Simulation summary

| Compound | Symmetry | System | Theory | Remark | Result |
|---|---|---|---|---|---|
| Ba2Sr2S3O | I4/mmm | - | SG4 | doubtful | orientationally averaged effective hole mass (harmonic average) 1.060 mₑ |
| tetragonal Zn2CdO3 (100) | I-4m2 | film 5.0 angstroms in thickness | HISS | - | calculated minimum direct band gap 2.885 eV |
| cubic Co3Si (311) | Pm-3m | film 10.4 angstroms in thickness | r2SCAN | doubtful: the cells may differ in a second way, such as a distortion that only some of them made, so their differences needn't come from the stated change | surface energy γ 2.02 J/m^2 |
| trigonal Mo3Nb3CN5 | P3m1 | neutral C antisite on the N site (C(N)) (site 5 of 5), supercell size: 48 atoms, reference: pure elements | HSE06 | doubtful: it includes the strain energy of another functional's geometry | formation enthalpy 0.54 eV |
| AgAuAl2O4 | P-6m2 | neutral Ag-on-Al antisite, 32-atom cell | SCAN | doubtful: the moment doesn't fit the electron count, so bands are partly filled on this k-mesh | total magnetization of the cell 1.748 μB; maximum site-projected spin moment 0.637 μB |
| rhombohedral Sn3CuAu3 | R-3 | - | PET-OMat-S (machine-learned potential) | - | C44 10.64 GPa; highest Gamma-point phonon wavenumber of the calculated cell 146.4 1/cm; Poisson's ratio (Hill) 0.413; speed of sound (longitudinal, polycrystalline) 2.439 km s⁻¹; v_t (polycrystal) 0.939 km s⁻¹; Θ_D (elastic) 111.5 K |
| trigonal ordered CdS0.125Se0.875 | P3m1 | - | PBEsol | - | calculated largest energy gap near the Fermi level 0.549 eV; calculated HOMO-LUMO gap 0.549 eV |
| monoclinic ordered Hg0.5Zn0.5S | Cm | - | HSE06 | - | min. internuclear distance 2.342 Å |